Simulation summary

Within r2SCAN+rVV10 with HSE06 band edges, P63/mmc NiSb(10-10) on P63/mmc MoTe2(0001) (remark: this method failed a lab check: a barrier's change between two metals on one substrate) is found to have an n-type Schottky barrier height of 0.573 eV and a p-type Schottky barrier height of 0.636 eV.